First-principles data

DFT-PBEsol predicts that Ba replacing Rb (Ba$_{\mathrm{Rb}}$) in Cs$_{2}$RbAlCl$_{6}$ in Fm-3m, No. 225 (1 out of 4) has a substitution energy of 0.81 eV.